First-principles data

Within hybrid DFT (HSE06), Ga interstitial migration in zircon (ZrSiO4) (path: the lowest for long-range travel along one line, charge +3) (remark: not checked against measurements) is found to have a lowest principal component of the activation elastic dipole tensor, transition state minus the orientation average of the ground state (positive if the crystal expands) of 0.2 eV, a middle principal value of the elastic dipole difference between the transition state and the orientational average of the ground state, positive for expansion of 2.8 eV and a largest principal value of the saddle-point elastic dipole tensor relative to the orientationally averaged ground-state dipole tensor (positive for lattice expansion) of 3.4 eV.

Se migration by the vacancy mechanism in zinc-blende GaAs (space group F-43m) (path: the lowest for long-range travel, on As's site, paired with a vacancy of As, charge +2) was studied in DFT (PBEsol) (remark: the pair may not be bound; a rival form or path lies close; the same calculation in r2SCAN missed its lab check), where its lowest principal component of the activation elastic dipole tensor, transition state minus the orientation average of the ground state (positive if the crystal expands) equals -2.6 eV, its middle principal value of the elastic dipole difference between the transition state and the orientational average of the ground state, positive for expansion equals -0.6 eV and its largest principal value of the saddle-point elastic dipole tensor relative to the orientationally averaged ground-state dipole tensor (positive for lattice expansion) equals 14.3 eV.

Ta-vacancy-assisted migration of Ta-site vanadium in theta-tantalum nitride (path: the lowest for long-range travel within one plane) was studied in RPBE (remark: not checked against measurements), where its lowest principal component of the activation elastic dipole tensor, transition state minus the orientation average of the ground state (positive if the crystal expands) equals -0.3 eV, its middle principal value of the elastic dipole difference between the transition state and the orientational average of the ground state, positive for expansion equals 3.3 eV and its largest principal value of the saddle-point elastic dipole tensor relative to the orientationally averaged ground-state dipole tensor (positive for lattice expansion) equals 16.9 eV.

Ca migration by the interstitial mechanism in cubic Sc2O3 (space group Ia-3) (path: the lowest for long-range travel, charge +2) was studied in DFT (r2SCAN) (remark: not checked against measurements), where its lowest principal component of the activation elastic dipole tensor, transition state minus the orientation average of the ground state (positive if the crystal expands) equals -4.4 eV, its middle principal value of the elastic dipole difference between the transition state and the orientational average of the ground state, positive for expansion equals 6.7 eV and its largest principal value of the saddle-point elastic dipole tensor relative to the orientationally averaged ground-state dipole tensor (positive for lattice expansion) equals 16.7 eV.

Within hybrid DFT (HSE06), Br interstitial migration in c-boron arsenide (path: the lowest for long-range travel, charge -1) (remark: a rival form or path lies close; not checked against measurements) is found to have a lowest principal component of the activation elastic dipole tensor, transition state minus the orientation average of the ground state (positive if the crystal expands) of -14.6 eV, a middle principal value of the elastic dipole difference between the transition state and the orientational average of the ground state, positive for expansion of 6.0 eV and a largest principal value of the saddle-point elastic dipole tensor relative to the orientationally averaged ground-state dipole tensor (positive for lattice expansion) of 7.5 eV.